First-principles data

* hexagonal ScZn₂S₃F in P6̄m2: PBEsol (remark: doubtful) electron effective mass 0.53 electron masses
* α-germanium monosulfide: rVV10 (remark: doubtful) electron effective mass 0.32 electron masses
* tetragonal Cs₃NbO₈ in I4̄2m: WC electron effective mass 1.78 electron masses
* trigonal HfSiC₂ in P3m1, (0001) in-plane biaxial strain of +1.5%: PBE electron effective mass 0.59 electron masses
* AlB3N4 in Pmm2, at 1.5 GPa: vdW-DF-C09 electron effective mass 0.72 electron masses
* tetragonal Si₂CGe in I4̄2d, (001) biaxial strain, ε∥ = +2%, ε⊥ = 0: GFN1-xTB (tight binding) electron effective mass 0.33 electron masses
* tetragonal ordered In₀.₅Ga₀.₂₅Al₀.₂₅P in P4̄m2: PBE electron effective mass 0.10 electron masses
* orthorhombic CdInAlO₄ in Imma, (001) biaxial strain, ε∥ = +2.4%, ε⊥ = 0: PBE electron effective mass 0.19 electron masses
* monoclinic ScCu₃In₂O₆ in C2/m, [100] axis strained uniaxially by -2.25%: PBE electron effective mass 0.55 electron masses
* rhombohedral ScIn₃O₆ in R3: PBE electron effective mass 0.26 electron masses
* Li4ZrTiSi2O10 in P4mm, +2.4% biaxial strain in the (001) plane: LAK electron effective mass 2.72 electron masses
* tetragonal LiAlH₄ (lithium aluminium hydride) in I4₁/a, uniaxial strain ∥ [001]: +2%, transverse dimensions constant: PBEsol electron effective mass 0.49 electron masses
* Ba2CaWO6 in Fm-3m, +1.6% biaxial strain in the (001) plane: GLLB-SC electron effective mass 1.21 electron masses
* rhombohedral GaAl₆N₇ in R3m, (0001) in-plane biaxial strain of -3%: PBEsol electron effective mass 0.37 electron masses
* Na2In2GeS6 in Cc, +0.75% uniaxial strain along [100]: PBE electron effective mass 0.29 electron masses
* monoclinic LaTaO₄ (lanthanum tantalate) in P2₁/c: r²SCAN (remark: doubtful) electron effective mass 0.67 electron masses
* rhombohedral Be₂Zn₃Se₂Te₃ in R3m: PBE electron effective mass 0.13 electron masses
* B1 rubidium bromide, (001) in-plane biaxial strain of +2%: PBE+D3(BJ) electron effective mass 0.38 electron masses
* orthorhombic SnF₂Br₂ in Cmmm: GLLB-SC electron effective mass 0.47 electron masses
* Y3ScO6 in P3m1, on the lattice of La3ScO6: PBE electron effective mass 1.26 electron masses
* Cd2SSe, sheet: LDA electron effective mass 0.51 electron masses
* cubic KTaO₃ (KTO) in Pm3̄m, (111) biaxial strain, ε∥ = +2.4%, ε⊥ = 0: PBEsol (remark: doubtful: the result may have an error that comes from the set-up or the analysis) electron effective mass 0.41 electron masses; vs expt.: unstrained KTaO3 (perovskite, Pm-3m): electron mass 0.8 m_e (density-of-states, Seebeck coefficient)
* monoclinic La₅LuO₉ in Cm: r²SCAN electron effective mass 1.56 electron masses
* trigonal Ca₂Sb₂Te₅ in P3̄m1: PBE+D3(BJ) electron effective mass 0.15 electron masses